Calculated properties

* CuZn2GaTe4 [I-42m]: r2SCAN with spin-orbit coupling r²SCAN-calculated overall uniaxial share of spin polarisation at the valence band edge 50 %, CBM spin splitting (r2SCAN) 0.000 meV, r²SCAN linear spin-splitting constant α_CBM 0.01 eV Å, proportion of Rashba-type spin texture at the CB edge calculated with r²SCAN 0.00 %, valley splitting Δ_v of the valence band edge at the r²SCAN level 0.000 meV